Calculated properties

SrZnOSe (Cmc2_1) by HSE06 → calculated energy gap 3.20 eV
Ca3Mn2Ir2O12 (P1) by r2SCAN+U → distance between the nearest iridium and oxygen atoms 1.90 Å, distance between the nearest manganese and oxygen atoms 1.90 Å, distance between the nearest calcium and oxygen atoms 2.28 Å
KNaOsF6 (P312) by r2SCAN → μ_0M_s 0.15 T
C9H8AgN5O3S2 (P2_1) by r2SCAN+rVV10 → distance between the nearest carbon and hydrogen atoms 1.08 Å, distance between the nearest oxygen and nitrogen atoms 1.24 Å, distance between the nearest carbon and nitrogen atoms 1.32 Å, distance between the nearest carbon and sulfur atoms 1.75 Å, distance between the nearest silver and nitrogen atoms 2.29 Å
BaIn2Sn2 (I4/mmm) by r2SCAN → volume-normalised absorption cross-section of a small spherical particle in water over 400–700 nm 12 μm²/μm³, volume-normalised absorption cross-section of a small spherical particle in water over 700–1350 nm 5.3 μm²/μm³
Rb2MgP2Se6 (P21/c) by r2SCAN+rVV10 → calculated smallest valence-to-conduction band separation at the same k-point 2.45 eV
Nb2Pd9Al (P4/mmm) by r2SCAN → calculated energy gap 0.00 eV
Tl3NpPu2Te6 (C2/m) by r2SCAN+rVV10 → distance between the nearest neptunium and tellurium atoms 3.15 Å, distance between the nearest plutonium and tellurium atoms 3.15 Å, distance between the nearest thallium and tellurium atoms 3.44 Å
LaCoZn3 (P2_1/m) by r2SCAN → site-resolved magnetic moment (La) -0.05 Bohr magnetons, site-resolved magnetic moment (Co) 1.73 Bohr magnetons
MgNi12B5 (Immm) by r2SCAN → width of the hyperbolic region 0.00 eV, mean ε2 over 800–2500 nm (interband only, no Drude term) 57
CaNi2Al9 (P6/mmm) by r2SCAN → volume per atom 17.2 Å³ per atom
Zr3Rh2 (P4/mmm) by r2SCAN → spectral reflectance R(λ) at 450 nm 41 %, spectral reflectance R(λ) at 550 nm 53 %, spectral reflectance R(λ) at 633 nm 61 %, spectral reflectance R(λ) at 650 nm 63 %